According to r²SCAN+rVV10, acetic acid adsorbed on α-cristobalite SiO2(101) with 4.9 OCH3 per nm² (molecularly adsorbed at 0.61 per nm²) (remark: distant slab atoms move, so it may depend on the cell's size) has an adsorption-induced deformation energy of the surface of 0.12 eV, an adsorbate contribution to the deformation energy of 0.03 eV, an interaction energy of the deformed adsorbate and surface of -0.77 eV and an Ec^nl contribution to E_ads of -0.29 eV. According to HSE06, V_Al near the Al0.5Ga0.5N/GaN(0001) interface, with the Al0.5Ga0.5N pseudomorphic (d = 3.5 Å into Al0.5Ga0.5N from interface 2, (000-1) N-face of GaN abutting Al0.5Ga0.5N, NN: 4 N) (remark: one site in one model) has a spin-only total magnetic moment of the supercell, charge state -2 of 1 Bohr magnetons, a shortest distance between N atoms on opposite sides of the vacancy, charge state -2 of 3.45 Å and a Hirshfeld spin moment of the N atom carrying the most spin, charge state -2 of 0.73 Bohr magnetons. At the HISS level, a S dopant on an O site (S_O) in HZO (HfZrO4) in Pc, #7 (O position, neighbour shell 2 Hf + 1 Zr averaging 2.11 Å, spin moment 1 μB at q = +3, 0 μB at q = +2, metastable at q = +2) (remark: one charge is never the lowest (negative U); the carrier changes its orbital on the way; from an extrapolated curve; such barriers missed their lab check, and real ones can be far lower) shows a classical e⁻ capture barrier (CCD curve crossing, q_initial = +3) of 1.36 eV. At the r²SCAN+rVV10 level, the band of the C-H stretch of CH3 bonded to N (the lower in wavenumber of 2 such; one mode per cell) at the reacting site after the step SiMe3(NMe2) → SiMe3* + NMe2* on Ru(0001), with a quarter layer of O in hcp hollows (2×2) (in-plane cell area of 1.0 nm²) (remark: such values missed their lab check in r2SCAN+rVV10; the product may have lower forms) shows a harmonic vibrational frequency of 2654 cm^-1, a band position with Morse anharmonic correction of 2521 cm^-1 and a harmonic frequency with H replaced by D of 1938 cm^-1. According to PBEsol, polar orthorhombic (Pca21) Hf0.5Zr0.5O2 with Zn on 3.12% of the cation sites and compensating vacancies on 1.56% of the O sites ((111) layer under equibiaxial strain of +2%, one Zr16Hf15ZnO63 special quasi-random cell, domain-wall-free polarization reversal through the tetragonal phase) (remark: the same calculation in r2SCAN+rVV10 missed its lab check; the tetragonal structure is distorted; real films switch at far lower fields) has an Ec,int from the path's maximum slope, forward direction of 9.4 MV/cm and an intrinsic switching field from the maximum slope of the energy path, backward of 6.7 MV/cm. At the harmonic transition-state theory on RPBE//rev-vdW-DF2 level, IrCl₃* dissociation to IrCl₂* + Cl* on Si/Ir(111) with 7.8 Si atoms/nm² (slab cell with a surface area of 1.03 nm²) (remark: the surface itself rearranges; a pose with a barely broken bond is lower; an adsorbed state may be short-lived; it may split as it lands; may be too fast, as any rise to the separated fragments isn't counted) shows a log10 k_fwd (s⁻¹) at 200 °C of 12.4, a log10 k_fwd (s⁻¹) at 300 °C of 12.5 and a log10 k_fwd (s⁻¹) at 400 °C of 12.6. At the r2SCAN level, a free-standing 2.05 nm diameter [110] nanowire of gold (Au) in Fm-3m, #225 (55 atoms per unit cell, T = 300 K, transport along the wire axis, projected onto atomic spheres) shows a fraction of the ballistic conductance carried by undercoordinated atoms of 43.0 %. At the rev-vdW-DF2 level, adsorbed CH3C(CH3)N on Al-terminated NiAl(100) shows a net Bader charge of the adsorbate of -0.96 e, a ΔWF on adsorption, 1.0 nm² per adsorbate of -0.83 eV and a highest-frequency harmonic mode of the adsorbate of 3010 cm^-1. At the rev-vdW-DF2 level, IrCl(CO)3(ads) on (Al,Ir)-terminated IrAl(110) with preadsorbed Al (3.9 nm⁻²) (in-plane cell area 1.02 nm²) (remark: an adsorbed state may be short-lived; it may split as it lands) shows a net Bader charge of the adsorbate of -1.39 e, an adsorption-induced work function change of 0.02 eV and a highest-frequency harmonic mode of the adsorbate of 2038 cm^-1. According to r2SCAN, a Co interstitial defect (Co_i) in 4H-silicon carbide (4H polytype, charge state +1, spin S = 2/2) has a d_Co–C (3 nearest C) of 2.11 Å, a Co–C bond-stretching stiffness for each of the 3 C atoms closest to Co of 6.6 eV/Å², a d_Co–Si (3 nearest Si) of 2.13 Å, a Co–Si bond-stretching stiffness for each of the 3 Si atoms closest to Co of 11.6 eV/Å², a d(Co–C) for the 4th–6th nearest C atoms of 2.30 Å and a Co–C stretching force constant for the 4th to 6th nearest C atoms of 1.6 eV/Å². At the rev-vdW-DF2 level, atomic F on the Si/Ti-terminated C54-TiSi2(131) surface (axes a < b < c, 1.4 F atoms/nm², most stable site) shows a vertical offset of F above the highest atoms of the clean substrate of 1.95 Å, a nearest F–Ti separation of 1.80 Å and a Bader charge on F of -0.65 e. According to r2SCAN, a Ga atom (bonded to 4 O; 3.46 Å from the defect) at an O vacancy holding two H (charge 0; as two H on metals; the missing O was bonded to 3 In and 1 Ga; nearest metals In at 2.1 Å, Ga at 2.2 Å, In at 2.4 Å, In at 2.4 Å and Ga at 3.7 Å) in amorphous In-Ga-Zn oxide (In:Ga:Zn = 3:2:1) (remark: not checked against measurements; a learned potential made the glass; with the core hole its sign may differ) has an initial-state Ga 1s core-level binding energy shift relative to the Ga average in the defect-free film of -0.61 eV and an initial-state contribution to the Ga 1s binding energy shift, referenced to the same atom with no defect present of -0.08 eV. At the r²SCAN with a full core hole level, an O atom (neighbours Ga at 1.84 Å (which has 4 O), In at 2.14 Å (5 O), In at 2.15 Å (6 O)) in a-In-Ga-O (cation ratio In:Ga = 2:1) (quenched, defect-free, sample ID 6, 1 eV broadening applied, energy calibrant: measured ZnO peak) (remark: not checked against measurements; a learned potential made the glass) shows a peak absorption cross section at the oxygen K edge (1st peak out of 4) of 1.02 Mb, a maximum cross-section σ_max of O K-edge absorption peak 2 of 4 of 0.65 Mb, an O K-edge XAS peak height (absolute cross section, 3rd of 4 peaks) of 0.69 Mb and a σ_peak (O K-edge, peak 4 of 4) of 0.37 Mb. At the HSE06 ΔSCF on r²SCAN+rVV10 geometries level, an O atom (bonded to C, and to La of the surface; accepting an H bond from O) of intact adsorbed acetylacetone (enol) on bare h-La2O3(0001) (adsorption density 0.83 nm⁻²) (remark: not checked against measurements; at best metastable, as a reacted form is lower; a little less sure, as it converged slowly) shows an O 1s core-electron binding energy (CEBE) shift referenced to O attached to C in an isolated Hacac molecule of -1.85 eV. According to r²SCAN+rVV10, a free-standing (101) film of 8 cation layers cut from polar orthorhombic (Pca21) ZrO2 (polar axis c, 1×2 cell, with 3 × (F⁻ added on the positive face and O replaced by F on the negative face) per 74 Å² cell) (remark: not checked against measurements; the k-mesh can miss a band edge) has an ionization energy of the negative polar surface of 7.17 eV, an E_vac − E_CBM at the positive polar face of 3.49 eV, a depth of the conduction band minimum below the vacuum level of the negative polar face of 3.35 eV and a computed E_gap (counting any surface states) of 3.8 eV. At the LAK on r²SCAN geometries level, orthorhombic Pmc2₁ MgZnO2 with Ce at 2.6×10²¹ cm⁻³ on 12.5% of Mg sites (neutral dopants arranged periodically in an ordered alloy, fixed undoped r2SCAN cell, without spin-orbit interaction) (remark: not checked against measurements) shows a Ce-projected weight of the conduction-band edge of 5.5 % and a spin splitting at the bottom of the conduction band (E_minority − E_majority) of 0.045 eV.